DFT results

With optB88-vdW//rev-vdW-DF2, we obtain for the reaction NH3* → NH2* + H* on Ru(0001) precovered with 1.3 dmpd per nm² (1.59 nm² cell, dmpd: 2,4-dimethylpentadienyl) (remark: the same calculation in rev-vdW-DF2 missed its lab check on clean surfaces' barriers) an activation barrier relative to the adsorbed reactant of 1.16 eV and an E<sub>TS</sub> − E(separately adsorbed products) of 1.39 eV.